Calculated properties

Formula & Space group & System & Functional & Remark & Result \\
\hline
ErRuSi & P4/nmm & (001) surface & RPBE & - & adsorption energy of N by RPBE -1.08 eV \\
SnCuTi & P6_3mc & (0001) surface plane & RPBE & - & adsorption energy of N by RPBE -1.75 eV \\
PtRh2Re & P4mm & (0 0 1) surface plane & RPBE & - & adsorption energy of N by RPBE -0.62 eV \\
VZrGe & I4/mmm & (0 0 1) surface plane & RPBE & - & adsorption energy of N by RPBE -0.36 eV \\
Be3Ir2Rh2 & I4/mmm & (0 0 1) surface plane & RPBE & - & adsorption energy of N by RPBE -0.54 eV; adsorption energy of O by RPBE 0.55 eV; adsorption energy of N less that of O by RPBE -1.09 eV \\
CsCl-type ZnLa & Pm-3m & (1 1 0) surface plane & RPBE & - & adsorption energy of N by RPBE -1.29 eV \\
FeB-type lanthanum monosilicide & Pnma & (2 1 0) surface plane & RPBE & - & adsorption energy of N by RPBE -1.29 eV \\
Ru2PrP2 & I4/mmm & (0 0 1) surface plane & RPBE & - & adsorption energy of N by RPBE -0.39 eV \\
Nb3GeN & Cmcm & (1 3 0) surface plane & RPBE & - & adsorption energy of N by RPBE -1.04 eV \\
CeNiSi & I41md & (112) surface & RPBE & - & adsorption energy of N by RPBE -1.23 eV \\
Al2PdLu & Cmcm & (0 1 0) surface plane & RPBE & - & adsorption energy of N by RPBE -1.61 eV \\
NiCoP & Pnma & (2 1 0) surface plane & RPBE & relaxed again to a volume 9% larger than its try's & adsorption energy of N by RPBE -0.08 eV; adsorption energy of O by RPBE 0.28 eV; adsorption energy of N less that of O by RPBE -0.35 eV \\
Co2EuGeSi & I4mm & (0 0 1) surface plane & RPBE & - & adsorption energy of N by RPBE -0.98 eV \\